Simulation summary

Calculations on the (312̄) face of monoclinic ordered Ba₀.₂Sr₀.₈O [C2/m, monoclinic] (BaSr₄O₅-terminated, with BaSr₄O₅ beneath) with DFT (r2SCAN) yield a filled surface states above valence top of 0.22 eV, an empty surface states below conduction bottom of 0.29 eV and a tensile surface stress averaged over directions of 1.7 N/m.
With r2SCAN+U, we obtain for the (110) surface of Sr2MnGaO5 [Ima2] (ending in half a plane of Mn over SrO) a filled surface states above valence top of 0.41 eV and a tensile surface stress averaged over directions of 0.0 N/m.
Calculations on the (001) face of tetragonal ordered Sr₀.₈Ca₀.₂O [I4/m, tetragonal] (Sr₄CaO₅-terminated, with Sr₄CaO₅ beneath) with DFT (r2SCAN) yield a filled surface states above valence top of 0.21 eV, an empty surface states below conduction bottom of 0.60 eV and a tensile surface stress averaged over directions of 1.7 N/m.
With r2SCAN+U, we obtain for the (101̄) face of monoclinic Cr(SO₄)F [C2/c, monoclinic] (O-terminated, with CrSO₂F beneath) a filled surface states above valence top of 0.35 eV, an empty surface states below conduction bottom of 0.52 eV and a tensile surface stress averaged over directions of 0.3 N/m.
Calculations on the (2-21) surface of Na4MoO2N2 [P-1] (ending in Na (out of Na4MoO2) over N, Na3MoO2 (out of Na4MoO2) and N) with DFT (r2SCAN) yield a filled surface states above valence top of 0.54 eV, an empty surface states below conduction bottom of 0.44 eV and a tensile surface stress averaged over directions of -0.2 N/m.
Calculations on the (110) surface of ScSnTaO6 [P42nm] (ending in 3 O over Sc2Sn2Ta2O6) with DFT (r2SCAN) yield a filled surface states above valence top of 0.52 eV, an empty surface states below conduction bottom of 0.13 eV and a tensile surface stress averaged over directions of 0.6 N/m.
With r2SCAN+rVV10, we obtain for the (010) face of orthorhombic Rb₂S₃ [Cmc2₁, orthorhombic] (S-terminated, with 2 S beneath) a filled surface states above valence top of 0.55 eV and a tensile surface stress averaged over directions of 0.0 N/m.
With DFT (r2SCAN), we obtain for the (101) surface of BaS2O7 [P-1] (ending in O over O) a filled surface states above valence top of 0.49 eV and a tensile surface stress averaged over directions of 0.5 N/m.